Simulation summary

compound; symmetry; method; remark; result
monoclinic RuSi2; C2/m; r²SCAN; -; "Wulff-shape surface energy Σγ_hkl A_hkl/ΣA_hkl 1.79 J/m2; area fraction of the dominant facet family in the Wulff shape 16.6 %; equilibrium crystal shape (ECS) flatness 1.01; elongation of the equilibrium crystal shape 1.11; Wulff shape sphericity Ψ 0.95; nanoparticle formation energy (size 5 nm) -0.296 eV/atom"
wolframite-type magnesium wolframate; P2/c; r²SCAN; -; "Wulff-shape surface energy Σγ_hkl A_hkl/ΣA_hkl 0.868 J/m2; area fraction of the dominant facet family in the Wulff shape 25 %; equilibrium crystal shape (ECS) flatness 1.48; elongation of the equilibrium crystal shape 1.07; Wulff shape sphericity Ψ 0.90; nanoparticle formation energy (size 5 nm) -2.576 eV/atom"
hexagonal Zr2TaB6; P6/mmm; r²SCAN; -; "Wulff-shape surface energy Σγ_hkl A_hkl/ΣA_hkl 2.573 J/m2; elongation of the equilibrium crystal shape 1; Wulff shape sphericity Ψ 0.92"
monoclinic MgScAlO4; P21/m; r2SCAN+rVV10; -; "Wulff-shape surface energy Σγ_hkl A_hkl/ΣA_hkl 1.10 J/m2; area fraction of the dominant facet family in the Wulff shape 45 %; equilibrium crystal shape (ECS) flatness 1.57; elongation of the equilibrium crystal shape 1.11; Wulff shape sphericity Ψ 0.81; nanoparticle formation energy (size 5 nm) -3.338 eV/atom"
orthorhombic Hg2CdTe2Se; Imm2; r2SCAN+rVV10; -; "Wulff-shape surface energy Σγ_hkl A_hkl/ΣA_hkl 0.30 J/m2; area fraction of the dominant facet family in the Wulff shape 54 %; equilibrium crystal shape (ECS) flatness 1.22; elongation of the equilibrium crystal shape 1.08; Wulff shape sphericity Ψ 0.92; nanoparticle formation energy (size 5 nm) -0.236 eV/atom"
MgZn4Te5; I-4; r2SCAN+rVV10; -; "Wulff-shape surface energy Σγ_hkl A_hkl/ΣA_hkl 0.44 J/m2; area fraction of the dominant facet family in the Wulff shape 65 %; equilibrium crystal shape (ECS) flatness 1; elongation of the equilibrium crystal shape 1.01; Wulff shape sphericity Ψ 0.91; nanoparticle formation energy (size 5 nm) -0.517 eV/atom"
orthorhombic ordered Sn0.5Si0.5O2; Cmcm; r²SCAN; with most of the surface rearranged; "Wulff-shape surface energy Σγ_hkl A_hkl/ΣA_hkl 1.14 J/m2; area fraction of the dominant facet family in the Wulff shape 32 %; equilibrium crystal shape (ECS) flatness 1.08; elongation of the equilibrium crystal shape 1.38; Wulff shape sphericity Ψ 0.924; nanoparticle formation energy (size 5 nm) -2.219 eV/atom"
Sr3Ga2O6; R-3c; r²SCAN; with most of the surface rearranged; "Wulff-shape surface energy Σγ_hkl A_hkl/ΣA_hkl 1.05 J/m2; area fraction of the dominant facet family in the Wulff shape 30 %; equilibrium crystal shape (ECS) flatness 1.012; elongation of the equilibrium crystal shape 1; Wulff shape sphericity Ψ 0.95; nanoparticle formation energy (size 5 nm) -2.509 eV/atom"
MnP-type nickel monosilicide; Pnma; GGA-PBEsol; -; "Wulff-shape surface energy Σγ_hkl A_hkl/ΣA_hkl 1.98 J/m2; area fraction of the dominant facet family in the Wulff shape 30 %; equilibrium crystal shape (ECS) flatness 1.05; elongation of the equilibrium crystal shape 1.07; Wulff shape sphericity Ψ 0.96; nanoparticle formation energy (size 5 nm) -0.407 eV/atom"
NaSc4S5; R-3m; r²SCAN; -; "Wulff-shape surface energy Σγ_hkl A_hkl/ΣA_hkl 0.58 J/m2; area fraction of the dominant facet family in the Wulff shape 93 %; equilibrium crystal shape (ECS) flatness 1.07; elongation of the equilibrium crystal shape 1; Wulff shape sphericity Ψ 0.83; nanoparticle formation energy (size 5 nm) -1.976 eV/atom"
rhombohedral TiNb3C4; R-3m; r²SCAN; -; "Wulff-shape surface energy Σγ_hkl A_hkl/ΣA_hkl 1.62 J/m2; area fraction of the dominant facet family in the Wulff shape 100 %; equilibrium crystal shape (ECS) flatness 1; elongation of the equilibrium crystal shape 1; Wulff shape sphericity Ψ 0.81; nanoparticle formation energy (size 5 nm) -0.571 eV/atom"
orthorhombic Co2CuGe2; Pnma; r²SCAN; -; "Wulff-shape surface energy Σγ_hkl A_hkl/ΣA_hkl 1.31 J/m2; area fraction of the dominant facet family in the Wulff shape 31 %; equilibrium crystal shape (ECS) flatness 1.02; elongation of the equilibrium crystal shape 1.207; Wulff shape sphericity Ψ 0.95; nanoparticle formation energy (size 5 nm) 0.177 eV/atom"